The reaction C6H6N* + H2O → aniline + OH* at a full inhibitor layer of aniline (bound by aniline + OH* → C6H6N* + H2O; 4.2 per nm²) on amorphous HfO2 with 6.7 OH per nm² (1.19 nm² cell, gas at 10 Pa) was studied in transition-state theory on rev-vdW-DF2//r2SCAN+rVV10 (remark: r2SCAN+rVV10 missed its lab check on layers' densities and losses; a higher saddle may lie on the way; one patch of a glass that a learned potential made), where its Arrhenius parameter Ea for the rate constant from the adsorbed state at 250 °C equals 0.62 eV, its base-10 logarithm of the unimolecular rate constant from the adsorbed state in s⁻¹ at 250 °C equals 6.4, its log10(k_rev/s⁻¹) at 250 °C equals 8.4 and its decadic logarithm of the reaction probability per incident molecule at 250 °C equals -2.3.

The reaction CoCp(CO)2 → C7H4CoO2* + H* (by C-H scission; CoCp(CO)2 = dicarbonyl(cyclopentadienyl)cobalt) on pristine Cu(111) (supercell area of 0.88 nm²) was studied in rev-vdW-DF2//r2SCAN+rVV10 (remark: r2SCAN+rVV10 missed its lab check on barriers; a structure isn't fully relaxed), where its activation barrier from the adsorbed state equals 1.31 eV.

The reaction Hf(MeCp)2Me(OMe) → C14H19HfO* + H* (by C-H scission; Hf(MeCp)2Me(OMe) = methoxo(methyl)bis(methylcyclopentadienyl)hafnium) on bare TiSi2(001) in the C54 phase (10 Pa gas pressure, 1.57 nm² cell) was studied in transition-state theory on r2SCAN+rVV10 (remark: this method missed its lab check on sticking probabilities; a lower, reacted state exists; the saddle may be that of another motion; the slab has a lower form; with estimated vibrations), where its Arrhenius parameter Ea for the rate constant from the adsorbed state at 250 °C equals 0.20 eV, its log10 A (s⁻¹), reaction from the adsorbed state, 250 °C equals 12.6, its base-10 logarithm of the unimolecular rate constant from the adsorbed state in s⁻¹ at 250 °C equals 10.6, its log10(k_rev/s⁻¹) at 250 °C equals 6.5 and its decadic logarithm of the reaction probability per incident molecule at 250 °C equals 0.0.

Within transition-state theory on r2SCAN+rVV10, the reaction HfCp2Cl2 → Hf(C5H5)2Cl* + Cl* (HfCp2Cl2 = dichlorobis(cyclopentadienyl)hafnium) at a full inhibitor layer of butanethiol (bound by BuSH → C4H9S* + ½ H2; 6.1 per nm²), less one molecule per cell, on bare W(110) (1.48 nm² cell, gas at 10 Pa) (remark: not checked against measurements; from a constrained structure, not a true saddle; its electronic state is in doubt; the reference layer relaxed to a lower form; with estimated vibrations) is found to have an Arrhenius parameter Ea for the rate constant from the adsorbed state at 250 °C of 1.56 eV, a log10 A (s⁻¹), reaction from the adsorbed state, 250 °C of 12.0, a base-10 logarithm of the unimolecular rate constant from the adsorbed state in s⁻¹ at 250 °C of -3.0 and a log10 of the forward turnover frequency in s⁻¹ at 250 °C, neglecting the reverse reaction of -11.6.

Within transition-state theory on r2SCAN+rVV10, the reaction [C12H28NSi]* + HfCl4 → Cl* + [C12H28NSi]HfCl3* at a full inhibitor layer of (dimethylamino)dimethyl(octyl)silane (bound by SiMe2(nOct)(NMe2) → SiC12H28N* + ½ H2; 1.9 per nm²) on pristine Ru(0001) (10 Pa gas pressure, 1.57 nm² cell) (remark: not checked against measurements; an unconfirmed saddle; with estimated vibrations) is found to have a log10 A (s⁻¹), reaction from the adsorbed state, 250 °C of 12.0 and a base-10 logarithm of the unimolecular rate constant from the adsorbed state in s⁻¹ at 250 °C of 2.7.

Within transition-state theory on r2SCAN+rVV10, the reaction Ru(chd)(cymene·H)* + H2 → Ru(cymene·H)(H2)* + chd on amorphous WO3 with 4.1 OH per nm² (a model of tungsten's native oxide), carrying the product of O-H* + Ru(cymene)(chd) → O-Ru(chd)(cymene·H)* (10 Pa gas pressure, 1.46 nm² cell) (remark: not checked against measurements; a higher saddle may lie on the way; a lower path may exist; an unconfirmed saddle; from a constrained structure, not a true saddle; one patch of a glass that a learned potential made; with estimated vibrations) is found to have a log10 of the net rate per site in s⁻¹ at 150 °C, ignoring competing reactions of -10.1, a log10 of the net rate per site in s⁻¹ at 250 °C, ignoring competing reactions of -7.3, a log10 of the net rate per site in s⁻¹ at 350 °C, ignoring competing reactions of -5.5 and a log10 of the net rate per site in s⁻¹ at 450 °C, ignoring competing reactions of -4.1.

Within transition-state theory on rev-vdW-DF2//r2SCAN+rVV10, the reaction [C6H13S]* + Mo(CO)6 → [C6H13S]Mo(CO)5* + CO at a full inhibitor layer of hexanethiol (bound by HexSH → C6H13S* + ½ H2; 5.6 per nm²), less one molecule per cell, on clean (100) surface of TiN (10 Pa gas pressure, 1.78 nm² cell) (remark: not checked against measurements; a higher saddle may lie on the way; from a constrained structure, not a true saddle; other bonds change too; with estimated vibrations) is found to have a log10 of the net rate per site in s⁻¹ at 150 °C, ignoring competing reactions of -35.2, a log10 of the net rate per site in s⁻¹ at 250 °C, ignoring competing reactions of -28.9 and a log10 of the net rate per site in s⁻¹ at 350 °C, ignoring competing reactions of -24.5.

Within transition-state theory on optB88-vdW//r2SCAN+rVV10, the reaction Ru(tmm)(CO)3 → Ru(tmm)(CO)2* + CO (Ru(tmm)(CO)3 = tricarbonyl(trimethylenemethane)ruthenium) at a full inhibitor layer of aniline (bound by aniline + OH* → C6H6N* + H2O; 2.7 per nm²) on a-MoO3 with 4.1 OH/nm² (Mo native oxide model) (10 Pa gas pressure, 1.46 nm² cell) (remark: not checked against measurements; from a constrained structure, not a true saddle; one patch of a glass that a learned potential made; with estimated vibrations) is found to have an Arrhenius parameter Ea for the rate constant from the adsorbed state at 250 °C of 1.74 eV, a base-10 logarithm of the unimolecular rate constant from the adsorbed state in s⁻¹ at 250 °C of -2.7, a log10(k_rev/s⁻¹) at 250 °C of 7.9 and a decadic logarithm of the reaction probability per incident molecule at 250 °C of -11.4.

Within HSE06-D3(BJ)//r2SCAN+rVV10, the reaction Si-H* + MoOCl4 → Si-MoOCl3* + HCl on Si(100)-(2×1):NH2,H (one pair per dimer, NH2 confined to one side of the dimer row) (supercell area of 1.18 nm²) (remark: not checked against measurements) is found to have a reaction energy with the products still adsorbed, referenced to the separated reactants of -1.09 eV, a reaction energy between isolated reactants and isolated products of -0.99 eV and a desorption energy E_des of the gas-phase product of 0.10 eV.

The reaction Ru(EtCp)2 → Ru(EtCp)* + EtCp* (Ru(EtCp)2 = bis(ethylcyclopentadienyl)ruthenium) at a full inhibitor layer of aniline (bound by aniline → C6H6N* + ½ H2; 3.0 per nm²) on bare Rh(111) (0.99 nm² cell) was studied in rev-vdW-DF2//r2SCAN+rVV10 (remark: not checked against measurements; an unconfirmed saddle; its electronic state is in doubt; r2SCAN+rVV10's magnetism here may be an artefact; the inhibitors move aside, over an unknown barrier), where its transition-state level, with the zero of energy at the separated reactants equals 3.04 eV and its ΔETS = ETS(with inhibitor) − ETS(without inhibitor), best site on each surface equals 5.13 eV.

Within transition-state theory on r2SCAN+rVV10, the reaction [C8H18O3P]* + Mo(CO)6 → [C8H18O3P]Mo(CO)5* + CO at a full inhibitor layer of octylphosphonic acid (bound by OctPO3H2 + OH* → PC8H18O3* + H2O; 4.1 per nm²), less one molecule per cell, on amorphous SiO2 with 4.1 OH per nm² (1.45 nm² cell, gas at 10 Pa) (remark: not checked against measurements; an unconfirmed saddle; one patch of a glass that a learned potential made; the reference layer relaxed to a lower form; the separated products may be too high; the slab has a lower form; with estimated vibrations) is found to have a log10 of the net rate per site in s⁻¹ at 150 °C, ignoring competing reactions of -17.7, a log10 of the net rate per site in s⁻¹ at 250 °C, ignoring competing reactions of -14.4 and a log10 of the net rate per site in s⁻¹ at 350 °C, ignoring competing reactions of -12.1.

The reaction MoF6 → MoF5* + F* at a full inhibitor layer of butylphosphonic acid (bound by BuPO3H2 + OH* → PC4H10O3* + H2O; 5.4 per nm²), less one molecule per cell, on amorphous Al2O3 with 7.2 OH/nm² (supercell area of 1.11 nm²) was studied in r2SCAN+rVV10 (remark: not checked against measurements; a higher saddle may lie on the way; an unconfirmed saddle; one patch of a glass that a learned potential made; the reference layer relaxed to a lower form; the slab has a lower form), where its ΔETS = ETS(with inhibitor) − ETS(without inhibitor), best site on each surface equals 1.02 eV.